formula; symmetry; system; theory; remark; lowest optical phonon at the zone centre (negative if imaginary) [cm⁻¹]
SiGe; Pmna; shear strain of +3% between the [100] and [010] directions; PW91; -; 71.94
Zn3CdS2Se2; P3m1; at p = 2 GPa; DFT (PBE); -; 32.88
Ir3WO8; C2/m; -; PET-MAD-S 1.6 (machine-learned potential); -; 93.71
ZrSnSe4; P2/m; -; PBE+D3(BJ); -; 33.67
GaS (gallium monosulfide); -; freestanding sheet; r2SCAN meta-GGA; -; 75.38
NbP (niobium monophosphide); I41md; under biaxial strain of -1.5% in the (110) plane; SevenNet-0 (machine-learned potential); -; 130.6
Ti5HfSi6; Pmmm; -; PET-MAD-S 1.6 (machine-learned potential); -; -38.90
GeSi3; P3m1; +2.4% biaxial strain in the (0001) plane, other dimensions held; PET-OMat-S (machine-learned potential); -; 97.67
TaOTe; Cmmm; -; SevenNet-0 (machine-learned potential); doubtful: it relaxed to a cell whose proportions differ from the given one's by over 8%; -30.27
Ge7Si; Pmm2; under biaxial strain of -3% in the (100) plane; DFT (PBEsol); -; 65.26
chalcopyrite CGSe; -; under biaxial strain of -0.8% in the (001) plane; DFT (PBEsol); -; 64.18
SnSiGe2; P3m1; under biaxial strain of +3% in the (0001) plane; DFT-LDA; -; 47.71